Simulation summary

compound; case; method; remark; stable charge q for EV ≤ EF ≤ EC of Si [e]
Si dangling bond (backed by two N and one O) with an added NH2 near the Si4O5N2/Si(001) interface; 4.1 Å into the amorphous Si4O5N2 from interface 1; r2SCAN meta-GGA; "one site in one model; shallow levels aren't counted; a lower structure may be missing; the passivant also bonds to other atoms"; 0.00
SiO2/Si(111) interface with a nearby oxygen vacancy; 0.6 Å into the amorphous SiO2 from interface 1, at a site bonded to 2 Si; HISS; "one site in one model; shallow levels aren't counted"; 0.00
interstitial oxygen near the interfaces of a HfO2/SiO2 bilayer dielectric on Si(110); 0.0 Å into the amorphous SiO2 from interface 1, the upper (110) face of Si against SiO2, bonded to 2 Si at charge +2, bonded to 2 Si at charge 0; TASK; "one site in one model; shallow levels aren't counted"; 0.00
dangling bond on nitrogen bridging two silicon atoms, with fluorine introduced, near the interface of a Si2N2O film on (001)-oriented Si; 4.6 Å into the amorphous Si2N2O from interface 1; HISS; "one site in one model; shallow levels aren't counted; a lower structure may be missing"; 0.00